* Sn2PtS3Se3, neutral sulfur on the tin site (next to 3 S and 3 Se) in a sheet, 27 atoms/cell: HSE06@PBE (remark: doubtful) conduction band minimum below the vacuum level 4.4 eV
* Nb2WMo3 (010) (space group Cmm2), 6.8-Å-thick slab: PBE WF 4.7 eV
* MoGeSi (space group I4mm), lead replacing germanium, sublattice concentration 1/9: LDA electronic density of states near the Fermi level (within about 0.4 eV) 0.214 states/eV per atom
* BaSrF2Cl2 (space group Imma), S substituting for Cl (9-fold site), 1 in 8: PBE total spin magnetic moment of the cell 1 μ_B, largest single-site spin moment (m_max) 0.498 μ_B